Calculated properties

Formula & Symmetry & System & Method & Remark & Ionization energy [eV] \\
\hline
gallium tin antimonide GaSnSb & P6₃mc & (112̄0) slab & r2SCAN+rVV10 & - & 4.78 \\
BaNdAgTe3 & Cmcm & (130) surface & r2SCAN+rVV10 & 4f levels left out & 4.46 \\
(110)-oriented RbBH₄ surface & P4₂/nmc & - & DFT (r2SCAN) & - & 6.93 \\
Sc2Ti2O7 & C2/m & (111) surface & DFT (r2SCAN) & - & 6.93 \\
(110)-oriented ordered CrSeI₀.₅Br₀.₅ surface & Imm2 & - & r2SCAN+rVV10 & - & 5.65 \\
(101)-oriented As₂TeSeS surface & P2₁/m & - & r2SCAN+rVV10 & - & 5.28 \\
(100)-oriented FePO₄ surface & I4₁/amd & - & r2SCAN+U & - & 8.14 \\
(201)-oriented ZnMnGeO₄ surface & Pnma & - & r2SCAN+U+rVV10 & - & 5.53 \\
sodium cobalt aluminum oxide Na₂CoAlO₄ & P2/c & (101̄) slab, spin polarization neglected & DFT (r2SCAN) & - & 4.03 \\
(011)-oriented Ag₂SeO₃ surface & P2₁/c & - & DFT (r2SCAN) & - & 5.60 \\
molybdenum oxide Mo₂O₃ & Ia3̄ & (111) slab & r2SCAN+U & - & 4.40 \\
S & R-3 & (10-11) surface & r2SCAN+rVV10 & - & 5.90 \\